Calculated properties

[rVV10] monoclinic HfZrTiS6 (Cm), +2.4% axial strain in the [010] direction: energy relative to the unstrained cell = 4.783 meV/atom, uniaxial stress, positive in tension = 2.875 GPa
[DFT-PBEsol] Al3PAs2 (P63mc), -2% uniaxial strain along [1-100]: energy relative to the unstrained cell = 3.112 meV/atom, uniaxial stress, positive in tension = -2.200 GPa